{"compound": "clean ruthenium (0001) surface", "system": "reaction acetone → C3H5O* + H* (by C-H scission), 1.01 nm² supercell, gas pressure 10 Pa", "method": "transition-state theory on r2SCAN+rVV10", "remark": "this method missed its lab check on sticking probabilities; assumes that the H is carried off", "log10 of the net rate per site in s⁻¹ at 150 °C, ignoring competing reactions": 4.5, "log10 of the net rate per site in s⁻¹ at 250 °C, ignoring competing reactions": 4.5, "log10 of the net rate per site in s⁻¹ at 350 °C, ignoring competing reactions": 4.4, "log10 of the net rate per site in s⁻¹ at 450 °C, ignoring competing reactions": 4.4}
{"compound": "the gas-phase dissociative electron attachment e⁻ + NbH → Nb⁻ + H", "method": "r2SCAN-D4//ωB97X-D3(BJ)", "remark": "not checked against measurements; an atom's spin-orbit lowering may be too small", "thermochemical threshold Eth(0 K) [eV]": 2.13}
{"compound": "silicon dangling bond with two Si neighbors and one O neighbor, near the interface between Si(001) and Al₂O₃", "system": "0.6 Å into the Si from interface 2, the lower (001) face of Si against Al2O3, total charge 0, reaction: Si• + H2 → Si-H + H", "method": "r²SCAN", "remark": "one path at one site in one model; the released atom ends up bonded, not free; only H's modes are counted; the same calculation in HSE06 missed its lab check", "zero-point energy of the transition state minus that of the reactant state, with hydrogen [eV]": -0.154, "change in forward barrier height due to zero-point energy, deuterated [eV]": -0.109, "zero-point correction to the reverse barrier with hydrogen [eV]": -0.196, "ZPE(transition state) − ZPE(final state) for deuterium [eV]": -0.139, "zero-point energy contribution to ΔE of reaction, with hydrogen [eV]": 0.042, "reaction-energy shift from zero-point motion for ²H [eV]": 0.029}
{"compound": "W(CO)₆ on CH₃-passivated amorphous SiO₂ with 4.1 Si-bound CH₃ groups per square nanometre", "system": "non-dissociative adsorption, θ = 0.69 nm⁻²", "method": "r2SCAN+rVV10", "remark": "one small patch, and a learned potential made the glass", "Bader charge on the adsorbate (net, positive for electron loss) [e]": -0.02, "vacuum level shift ΔE_vac due to adsorption [eV]": 0.19}
{"compound": "adlayer of NiCp on Ni/Si-terminated NiSi(111)", "system": "1.54 nm² of surface per periodic cell", "method": "r2SCAN+rVV10//rev-vdW-DF2", "remark": "not checked against measurements; a forced packing, past saturation", "average formation energy per adsorbate at a coverage of 5.2 nm⁻², relative to bulk Ni and gas-phase CH₄ and H₂ [eV]": 6.18}
{"compound": "isolated neutral He–Sr atom pair", "system": "most stable electronic state found within the spin-unrestricted approach", "method": "scalar-relativistic r2SCAN", "net number of unpaired spins at a separation of 1.3 Å": 0.00, "net number of unpaired spins at a separation of 1.4 Å": 0.00, "net number of unpaired spins at a separation of 1.5 Å": 0.00, "net number of unpaired spins at a separation of 1.6 Å": 0.00, "net number of unpaired spins at a separation of 1.8 Å": 0.00, "net number of unpaired spins at a separation of 2 Å": 0.00}
{"compound": "clean molybdenum (110) surface", "system": "reaction MoCl5 → MoCl4* + Cl* at a full inhibitor layer of 1,2,4-triazole (bound by triazole → C2H3N3*; 2.6 per nm²), less one molecule per cell,, cell footprint 1.54 nm²", "method": "rev-vdW-DF2//r2SCAN+rVV10", "remark": "not checked against measurements", "E(adsorbed products) − E(separated reactants) [eV]": -6.77}
{"compound": "Ta₂N (tantalum heminitride)", "space_group": "P-31m, #162", "system": "vacancy-mediated migration of Co, Ta-site substitutional–vacancy pair, vacancy also on the Ta site", "method": "PBEsol on r2SCAN geometries", "remark": "the same calculation in r2SCAN missed its lab check; a lower path may be missing", "Ea for diffusion at constant cv [eV]": 2.71}
{"compound": "wurtzite Al₀.₇₅Sc₀.₂₅N alloyed with Lu at 4.17% of the cation sites", "system": "no applied stress, one SQS realization with cell contents Al₃₄Sc₁₂Lu₂N₄₈, uniformly poled (one domain)", "method": "r2SCAN+rVV10", "remark": "not checked against measurements", "e33 [C/m²]": 2.26, "e31 [C/m²]": -0.72, "e15 [C/m²]": -0.28, "e31,eff of a substrate-clamped thin film [C/m²]": -1.95}
{"compound": "anatase TiO2", "system": "(101) film at +1% biaxial strain, space group C2/m, the ideal anatase cell's axes", "method": "GGA-PBEsol", "remark": "the same calculation in r2SCAN+rVV10 missed its lab check; r2SCAN+rVV10 missed a lab check of how strain shifts anatase's soft mode", "frequency of the a-polarised soft phonon [cm⁻¹]": 240, "frequency of the soft mode polarized along b [cm⁻¹]": 200, "c-axis soft-mode frequency [cm⁻¹]": 320, "relative contribution of the soft mode to the lattice dielectric constant along a": 0.80, "soft-mode fraction of the ionic dielectric tensor component ε_ion,bb": 0.89, "soft-mode fraction of the ionic dielectric tensor component ε_ion,cc": 0.99}
{"compound": "zinc-blende gallium monoarsenide", "space_group": "F-43m, #216", "system": "H interstitial defect (Hᵢ), charge 0, spin 1/2, about C3v symmetry, nucleus: H with 1 Ga at 1.68 Å and 1 As at 1.71 Å, part of the defect, 1.71 Å from the atom with the most spin", "method": "r2SCAN on HSE06 geometries", "remark": "this charge is never the stable one", "isotropic hyperfine constant a of the ¹H nucleus [MHz]": 11.6, "electron–nuclear dipolar coupling A_dip of ¹H (A∥ = A_iso + 2A_dip) [MHz]": 16.8, "spin-up minus spin-down electron count in the atom's Voronoi cell [electrons]": 0.139}
{"compound": "wurtzite GaN alloyed with In at 16.7% of the cation sites", "system": "(0001) film, biaxial strain ε = -3%, one Ga₄₀In₈N₄₈ quasirandom cell, no domain walls", "method": "r²SCAN", "remark": "not checked against measurements", "second-order elastic constant C11 [GPa]": 373, "second-order elastic constant C12 [GPa]": 170, "second-order elastic constant C13 [GPa]": 110, "second-order elastic constant C33 [GPa]": 421, "second-order elastic constant C44 [GPa]": 80}
{"compound": "a-InGaZnO₄ cooled at a rate of 270 × 10¹² K/s", "system": "In atom (with a share of the trapped electrons; neighbours O at 2.16, 2.19, 2.19, 2.25 and 2.55 Å; nearest metal Zn at 2.63 Å; 2.0 Å from the defect) at an O vacancy (charge 0; the missing O was bonded to 1 In, 1 Ga and 2 Zn; nearest metals Zn at 1.8 Å, Ga at 1.9 Å, In at 2.0 Å, Zn at 2.5 Å and Zn at 3.7 Å)", "method": "r²SCAN", "remark": "such values missed their lab check, which had only other elements; a learned potential made the glass", "¹¹⁵In quadrupolar coupling constant C_Q [MHz]": -185, "quadrupolar asymmetry": 0.83}
{"compound": "orthorhombic Hf0.5Zr0.5O2 between TiN(111) electrodes", "system": "Hf atom (bonded to 6 O at 2.04 to 2.42 Å; 2.7 Å into the orthorhombic Hf0.5Zr0.5O2 from the electrode's outer plane that the polarization points away from) in a stack", "method": "r²SCAN", "remark": "one small model of the interface; the stack's own moments are left out", "ground-state QTAIM charge of Hf [e]": 2.25, "electron gain on the core-hole atom in bands within about 1 eV of the Fermi level": 0.65}
{"compound": "alpha-gallium sesquioxide", "space_group": "R-3c, #167", "system": "Sb substituting for Ga (SbGa), neutral defect, directionally averaged", "method": "HSE06 (partly with r2SCAN force constants) + T-matrix and Boltzmann transport", "remark": "the same calculation in r2SCAN missed its lab check", "lattice heat conductivity for 1 × 10¹⁷ defects per cubic centimetre at 300 K [W/(m K)]": 14.7, "phonon heat conductivity for 1 × 10¹⁸ defects per cubic centimetre at 300 K [W/(m K)]": 14.7, "300 K lattice thermal conductivity at a defect density of 1E19 cm-3 [W/(m K)]": 14.4, "kph (300 K, defect conc. 1e20 cm⁻³) [W/(m K)]": 12.6, "300 K lattice thermal conductivity at a defect density of 1E21 cm-3 [W/(m K)]": 7.80}
{"compound": "bare RuAl(110)", "system": "surface Ru atom (bonded to H, 6 Al and 4 Ru, and to Si of the adsorbate; 0.1 Å above the adsorbate-free surface's top heavy atom; one of 4 alike) beside reacted Si2H6 (split into 2 × SiH (on Ru) and 4 × H (on Ru)), coverage 1.00 per nm²", "method": "RPBE ΔSCF on r2SCAN+rVV10 geometries", "remark": "its lab check passed, but had no case like this; other products may be lower", "EB(Ru 3d5/2) − EB(substrate Ru 3d5/2) [eV]": 0.36}
{"compound": "gaseous Cr(CO)6", "system": "name: hexacarbonylchromium", "method": "B2GP-PLYP-D3(BJ)//ωB97X-D3(BJ)", "remark": "not checked against measurements; spin-contaminated", "AEA [eV]": 0.13, "vertical detachment energy (VDE) of the anion [eV]": 1.37}
{"compound": "iron cluster (n = 3) on a bare monoclinic-phase HfO₂(-111) substrate", "system": "without surface reaction", "method": "r2SCAN+rVV10", "remark": "this method missed its lab check", "energy of the heaped or upright form less the flat-lying form [eV]": 0.96}
{"compound": "Al(Me-amd)(CH₃)₂/RhAl(110) (Al/Rh termination)", "system": "Me-amd: N,N'-dimethylacetamidinate", "method": "rev-vdW-DF2", "remark": "this method missed its lab check", "energy of adsorption (negative = exothermic) [eV]": -1.67, "formation energy relative to Al(s), CH₄(g), NH₃(g) and H₂(g) [eV]": 2.92}
{"compound": "Gd-doped zinc-blende GaN (25% of cations replaced)", "system": "no applied stress, one SQS realization with cell contents Ga₃₆Gd₁₂N₄₈", "method": "r2SCAN+rVV10", "effective coordination number of Ga": 4.0, "mean bond length at Ga sites [Å]": 1.969, "effective coordination number of Gd": 4.0, "mean bond length at Gd sites [Å]": 2.246, "effective coordination number of N": 3.6, "mean bond length at N sites [Å]": 2.000}
{"compound": "Si₃N₄(10-10) (β phase, clean starting surface, 3.0 replacements nm⁻², each 2 N by 3 O)", "system": "simulation cell with a 1.32 nm² cross-section parallel to the surface", "method": "rev-vdW-DF2//r2SCAN+rVV10", "remark": "a rebuilt layer, which a real surface needn't reach; this coverage is unstable against its neighbours, or a lower structure was missed", "modification-induced vacuum level shift, measured against the potential deep inside the slab [eV]": -0.22}
{"compound": "yttrium- and scandium-doped Pca2_1 HfO₂ with the two dopants on 3.12% and 3.12% of the cation sites respectively and 1.56% of the O sites vacant for charge compensation", "system": "fully relaxed, one Hf₃₀YScO₆₃ SQS, uniform switching through the tetragonal P4_2/nmc structure", "method": "r2SCAN+rVV10", "remark": "not checked against measurements", "energy barrier for polarization reversal [meV per formula unit]": 66.3, "energy of the switched state relative to the initial state, with the dopant sites unchanged [meV per formula unit]": 10.0, "Ps along c (ΔP/2) [μC/cm2]": 49.8}
{"compound": "gas-phase unimolecular decomposition of the BF(NH₂) cation to B(NH₂) + F⁺", "method": "ωB97M-V//ωB97X-D3(BJ)", "remark": "not checked against measurements", "D(0 K) [eV]": 15.84}
{"compound": "Sn6 cluster on H-terminated Si(111) (one H per top Si atom)", "system": "most stable structure located, not reacted with the substrate", "method": "HSE06+D3(BJ)//r2SCAN+rVV10", "remark": "the same calculation in r2SCAN+rVV10 missed its lab check; rests on an intact structure that is metastable against reacting with the surface", "ΔE of fission into supported clusters of size 4 and 2 [eV]": 3.33}
{"compound": "F occupying the oxygen site in amorphous 10:1:1 In-Ga-Zn oxide", "system": "at EF = E_CBM, against ½F₂ and ½O₂", "method": "DD-PBE0", "remark": "a learned potential made the glass; not checked against measurements; the sites that gave a value needn't be typical; some sites trap no further electrons; some of its traps are shallow in r2SCAN, and may ionise in a larger cell", "site-to-site variation (standard deviation) of ΔHf for the defect with charge -1 [eV]": 0.96}
{"compound": "splitting of a free Ti(O)H₂ molecule into neutral Ti(O)H and H fragments", "method": "PBE0-D3(BJ)//ωB97X-D3(BJ)", "remark": "not checked against measurements", "BDE(0 K) [eV]": 2.51}
{"compound": "gas-phase reaction Sc(NMe2)3 + H2O → Sc(NMe2)2(OH) + HNMe2", "method": "ωB97M(2)//ωB97M-V", "remark": "not checked against measurements; the saddle lies below the separated products; the reactants first form a complex; the barrier from the reactants' complex may be much higher", "ΔH^‡ at 298 K for one step, referenced to isolated reactants [kJ/mol]": -87.7}
{"compound": "amorphous Al₂O₃ surface with an OH density of 7.2 nm⁻²", "system": "WOCl4 adsorbed, 1.11 nm² supercell, gas pressure 10 Pa", "method": "transition-state theory on HSE06-D3(BJ)//r2SCAN+rVV10", "remark": "not checked against measurements; includes a surface proton's move; one patch of a glass that a learned potential made; the slab has a lower form", "log10(θ) at adsorption-desorption equilibrium for the intact molecule, 250 °C, reactions ignored": 0.0}
{"compound": "non-crystalline In-Zn oxide of metal composition In:Zn = 5:1", "system": "In atom (bonded to 6 O; 3.87 Å from the defect) at an O vacancy holding one H (charge +1; as H on metal; the missing O was bonded to 3 In and 1 Zn; nearest metals In at 2.0 Å, Zn at 2.5 Å, In at 2.6 Å, In at 2.8 Å and In at 3.0 Å)", "method": "HSE06 on r2SCAN geometries", "remark": "such values missed their lab check, which had only other elements; a learned potential made the glass", "¹¹⁵In quadrupolar coupling constant C_Q [MHz]": 243}
{"compound": "Co₂(CO)₈/Al(C₂H₅)₃ thermal ALD of CoAl (Co₂(CO)₈ dosed first) on Al/Co-terminated CoAl(110)", "system": "doses: 10 Pa for 2 s then 100 Pa for 10 s, with 5 s purges", "method": "a mean-field microkinetic model on optB88-vdW//rev-vdW-DF2 (worse than guessing on published processes)", "remark": "this model missed its lab check; growth from the precursor alone may be false; the model has no sink for the precursor's carbon, so any that stays limits growth; unlimited, CVD-like growth from an endless supply of gas, off the film's composition, with solid C favoured", "net per-cycle Al growth at 100 °C [atoms/nm²]": 0.00, "net per-cycle Co growth at 100 °C [atoms/nm²]": 16, "net per-cycle Al growth at 200 °C [atoms/nm²]": 1.2, "net per-cycle Co growth at 200 °C [atoms/nm²]": 12000, "net per-cycle Al growth at 300 °C [atoms/nm²]": 170, "net per-cycle Co growth at 300 °C [atoms/nm²]": 170000}
{"compound": "*Rh(CO) → *Rh + *CO on Rh(111)", "method": "rev-vdW-DF2", "breaking Rh-C bond distance at the TS [Å]": 2.54, "magnitude of the imaginary frequency at the transition state in the rigid-slab approximation [cm⁻¹]": 78, "net QTAIM charge on the adsorbate in the transition state [e]": -0.12, "zero-point energy contribution to the forward activation barrier [eV]": -0.02}
{"compound": "NH₃* + F* → NH₂* + HF* on NiAl(110) (Al/Ni termination)", "method": "rev-vdW-DF2", "remark": "this method missed its lab check", "activation energy relative to the separately adsorbed reactants [eV]": 1.33}